First-principles data

Al$_5$Co$_2$Sr (Immm) was studied in r²SCAN, where its ΔE$_f$ equals -0.33 eV atom⁻¹.
SrMgRhZn (R3m) was studied in r²SCAN, where its 4d orbital population per Rh atom (occupied states) equals 9.0, its DOS-weighted average of E − E$_F$ over occupied Rh 4d states equals -1.93 eV, its 3d orbital population per Zn atom (occupied states) equals 10 and its DOS-weighted average of E − E$_F$ over occupied Zn 3d states equals -7.21 eV.